{"compound": "HfZrN2", "space_group": "P4/mmm", "system": "on the lattice of HfTiN2", "method": "r²SCAN+rVV10", "density of states within about 0.2 eV of the Fermi energy [states/eV per atom]": 0.261, "avg. Fermi velocity vF [10⁵ m/s]": 11.64}
{"compound": "NiAs-type TiAs", "space_group": "P63/mmc, No. 194", "method": "SCAN", "density of states within about 0.2 eV of the Fermi energy [states/eV per atom]": 0.787, "avg. Fermi velocity vF [10⁵ m/s]": 2.821}